DFT results

Compound, Symmetry, Theory, Result
monoclinic CeCaTl2S4, "P2/m, monoclinic", r2SCAN+SOC, valence-band spin splitting 0.00 meV; spin-splitting parameter α of the valence band 0.00 eV Å; conduction-band spin splitting 0.00 meV; spin-splitting coefficient α for conduction electrons 0.00 eV Å
trigonal PtCuRbCl6, "P312, trigonal", r2SCAN+SOC, valence-band spin splitting 7 meV; conduction-band spin splitting 21 meV
trigonal HgPtRb2H6, "P-3m1, trigonal", r2SCAN+SOC, valence-band spin splitting 0.00 meV; spin-splitting parameter α of the valence band 0.00 eV Å; conduction-band spin splitting 0.00 meV; spin-splitting coefficient α for conduction electrons 0.00 eV Å
triclinic C15H12ClF2N3O3, "P-1, triclinic", r2SCAN+SOC, valence-band spin splitting 0.00 meV; spin-splitting parameter α of the valence band 0.00 eV Å; conduction-band spin splitting 0.00 meV; spin-splitting coefficient α for conduction electrons 0.00 eV Å
K2ZnSnSe4, I-42m, r2SCAN+SOC, valence-band spin splitting 0.00 meV; conduction-band spin splitting 0.00 meV
GaSiPS, P3m1, r2SCAN+SOC, valence-band spin splitting 0.00 meV; conduction-band spin splitting 0.00 meV
Cs3Hg2Cl7, I4/mmm, r2SCAN+SOC, valence-band spin splitting 0.00 meV; spin-splitting parameter α of the valence band 0.00 eV Å; conduction-band spin splitting 0.00 meV; spin-splitting coefficient α for conduction electrons 0.00 eV Å
trigonal V2CsSbO8, "P-3, trigonal", r2SCAN+SOC, valence-band spin splitting 0.00 meV; spin-splitting parameter α of the valence band 0.00 eV Å; conduction-band spin splitting 0.00 meV; spin-splitting coefficient α for conduction electrons 0.00 eV Å
rhombohedral HfU3Rb2O12, "R-3m, rhombohedral", r2SCAN+SOC, valence-band spin splitting 0.00 meV; spin-splitting parameter α of the valence band 0.00 eV Å; conduction-band spin splitting 0.00 meV; spin-splitting coefficient α for conduction electrons 0.00 eV Å
monoclinic Au2BaGeTe2S2, "C2, monoclinic", r2SCAN+SOC, valence-band spin splitting 98 meV; spin-splitting parameter α of the valence band 0.24 eV Å; conduction-band spin splitting 43 meV; spin-splitting coefficient α for conduction electrons 0.38 eV Å
ZnGeP2, P-4m2, r2SCAN+SOC, valence-band spin splitting 0.00 meV; conduction-band spin splitting 0.00 meV
monoclinic GaTl3K2Br6, "C2/m, monoclinic", r2SCAN+SOC, valence-band spin splitting 0.00 meV; spin-splitting parameter α of the valence band 0.00 eV Å; conduction-band spin splitting 0.00 meV; spin-splitting coefficient α for conduction electrons 0.00 eV Å
triclinic C22H32N2O11, "P1, triclinic", r2SCAN+SOC, valence-band spin splitting 1 meV; conduction-band spin splitting 0.00 meV
triclinic C19H13ClN2O2, "P-1, triclinic", r2SCAN+SOC, valence-band spin splitting 0.00 meV; spin-splitting parameter α of the valence band 0.00 eV Å; conduction-band spin splitting 0.00 meV; spin-splitting coefficient α for conduction electrons 0.00 eV Å
monoclinic C18H18N2S2, "Cc, monoclinic", r2SCAN+SOC, valence-band spin splitting 0.00 meV; conduction-band spin splitting 0.00 meV
monoclinic C14H8AgN5, "C2/c, monoclinic", r2SCAN+SOC, valence-band spin splitting 0.00 meV; spin-splitting parameter α of the valence band 0.00 eV Å; conduction-band spin splitting 0.00 meV; spin-splitting coefficient α for conduction electrons 0.00 eV Å
C23H16, P-1, r2SCAN+SOC, valence-band spin splitting 0.00 meV; spin-splitting parameter α of the valence band 0.00 eV Å; conduction-band spin splitting 0.00 meV; spin-splitting coefficient α for conduction electrons 0.00 eV Å
trigonal Ta2SrBa3O9, "P-3m1, trigonal", r2SCAN+SOC, valence-band spin splitting 0.00 meV; spin-splitting parameter α of the valence band 0.00 eV Å; ΔSO (conduction band) 0.28 eV; conduction-band spin splitting 0.00 meV; spin-splitting coefficient α for conduction electrons 0.00 eV Å
cubic Ge3N4 (germanium nitride), "I-43d, cubic", r2SCAN+SOC, valence-band spin splitting 0.00 meV; conduction-band spin splitting 0.00 meV
monoclinic C14H12FNO2, "Pc, monoclinic", r2SCAN+SOC, valence-band spin splitting 0.00 meV; conduction-band spin splitting 0.00 meV
monoclinic TlSO2Cl, "P21, monoclinic", r2SCAN+SOC, valence-band spin splitting 35 meV; conduction-band spin splitting 83 meV
monoclinic ZnMg2N2, "C2/m, monoclinic", r2SCAN+SOC, valence-band spin splitting 0.00 meV; spin-splitting parameter α of the valence band 0.00 eV Å; conduction-band spin splitting 0.00 meV; spin-splitting coefficient α for conduction electrons 0.00 eV Å
orthorhombic NH4CaCl3, "Pmc21, orthorhombic", r2SCAN+SOC, valence-band spin splitting 5 meV; spin-splitting parameter α of the valence band 0.07 eV Å; conduction-band spin splitting 0.00 meV
RbTi3NbO9, Pmn21, r2SCAN+SOC, valence-band spin splitting 0.00 meV; conduction-band spin splitting 0.00 meV
Rb3K4O2I3, Immm, r2SCAN+SOC, valence-band spin splitting 0.00 meV; spin-splitting parameter α of the valence band 0.00 eV Å; conduction-band spin splitting 0.00 meV; spin-splitting coefficient α for conduction electrons 0.00 eV Å
rhombohedral Pt2CsSe3, "R-3m, rhombohedral", r2SCAN+SOC, valence-band spin splitting 0.00 meV; spin-splitting parameter α of the valence band 0.00 eV Å; conduction-band spin splitting 0.00 meV; spin-splitting coefficient α for conduction electrons 0.00 eV Å
orthorhombic Al4ZnCa3O10, "Pca21, orthorhombic", r2SCAN+SOC, valence-band spin splitting 0.00 meV; conduction-band spin splitting 0.00 meV
monoclinic C11H14O4, "P21, monoclinic", r2SCAN+SOC, valence-band spin splitting 0.00 meV; conduction-band spin splitting 0.00 meV
monoclinic C20H10F6, "C2/c, monoclinic", r2SCAN+SOC, valence-band spin splitting 0.00 meV; spin-splitting parameter α of the valence band 0.00 eV Å; conduction-band spin splitting 0.00 meV; spin-splitting coefficient α for conduction electrons 0.00 eV Å
rhombohedral PbNaSI, "R3m, rhombohedral", r2SCAN+SOC, valence-band spin splitting 22 meV; conduction-band spin splitting 250 meV; spin-splitting coefficient α for conduction electrons 1.6 eV Å
hexagonal Be3SrO4, "P-62c, hexagonal", r2SCAN+SOC, valence-band spin splitting 0.00 meV; conduction-band spin splitting 0.00 meV
monoclinic ordered Hg0.5Cd0.5Se, "Cm, monoclinic", r2SCAN+SOC, valence-band spin splitting 6 meV; conduction-band spin splitting 0.00 meV; spin-splitting coefficient α for conduction electrons 0.60 eV Å